Simulation summary

hydrogen-terminated silicon (111) with one Si-H bond per top-layer atom, etch step (*Si)3Si• + SF4(g) → (*Si)3SiF + SF3(g) (the dangling bond taking F from SF4), 1.15 nm² cell
functional: r2SCAN+rVV10
remark: a structure isn't fully relaxed
ZPE contribution to the overall reaction energy (reactants and products both separated): -0.04 eV